DFT results

At the r²SCAN level, the Cu-O pair (Cu on Ru's site and interstitial O) in ruthenium metal in P6_3/mmc, #194 (supercell, N_sites = 96) shows a Cu-O distance (in the most stable configuration found) of 1.80 Å.